| compound | system | theory | remark | result |
|---|---|---|---|---|
| N vacancy plus H close to the interface between Al2SiO5 and the (0001) face of GaN | 0.8 Å into the GaN from interface 2, the N face, (000-1), of GaN against Al2SiO5 | r2SCAN | one site in one model; includes a wider rearrangement of the stack; the passivant doesn't stay bonded at the defect; its depth differs with its charge; not checked against measurements | binding energy of H relative to an interstitial H 5.1 Å into the GaN, E_F at the VBM of GaN (positive = bound) 1.20 eV; E_bind(H) w.r.t. H_i 5.1 Å into GaN, positive if bound, E_F = E_midgap of GaN 1.46 eV |
| Al2O3/Al0.25Ga0.75N(0001) interface | O atom (bonded to 2 Al at 1.82 to 1.84 Å and 1 Ga at 1.91 Å; 3.7 Å from the defect's centre; 0.9 Å into the amorphous Al2O3 from the interface at the Ga face (0001) of Al0.25Ga0.75N) at interstitial H (charge +1; 0.7 Å into the amorphous Al2O3 from the interface at the Ga face (0001) of Al0.25Ga0.75N) in a stack | HSE06 | one small model of the interface; the glass has partly ordered; a bond of the stack has broken | oxygen partial atomic charge (IAO scheme, ground state) -0.85 e |
| a Si dangling bond (backed by three Si) with B in place of the Si near the interface of HfO2 on Si(001) | 0.7 Å into the Si from interface 2, the lower (001) face of Si against HfO2 | TASK | one site in one model; the same calculation in HSE06 missed its lab check | 0/-1 CTL with respect to the VBM of Si 0.57 eV |
| Re_4 supported on hydroxylated α-Al2O3 (0001) with 15.3 bridging OH/nm² | lowest form found, unreacted with the surface | PBEsol | the same calculation in r2SCAN+rVV10 missed its lab check | energy per atom to break the cluster up completely into isolated adatoms on the surface 3.85 eV; excess energy per atom relative to the bulk metal 4.27 eV; binding energy per atom relative to free atoms (positive = bound) 4.52 eV; E_frag (2 + 2 atoms, fragments adsorbed) 5.77 eV |